DFT results

1. PtRhMoW (No. 47): DFT (PBEsol) N(E) within ~0.2 eV of E_F 0.691 states/eV per atom, mean Fermi velocity ⟨v_F⟩ 4.569 10⁵ m/s, isotropic shear modulus μ (Hill approximation) 171.6 GPa, Hill-averaged Young's modulus 435.7 GPa, Poisson's ratio (Voigt–Reuss–Hill average) 0.270, longitudinal wave velocity of the polycrystalline aggregate 5.766 km s⁻¹
2. B20 AlPt (No. 198), +2.4% uniaxial deformation along [111]: r2SCAN-L N(E) within ~0.2 eV of E_F 0.223 states/eV per atom, strain energy E_s 4.863 meV atom⁻¹, stress along the uniaxial loading direction (positive for tension) 4.429 GPa
3. RuB2 (Pmmn), +1.5% shear strain between [001] and [100]: WC N(E) within ~0.2 eV of E_F 0.212 states/eV per atom
4. Ni2LuB2C (No. 139), +1.5% uniaxial deformation along [001]: AM05 N(E) within ~0.2 eV of E_F 0.509 states/eV per atom, strain energy E_s 2.118 meV atom⁻¹, stress along the uniaxial loading direction (positive for tension) 4.351 GPa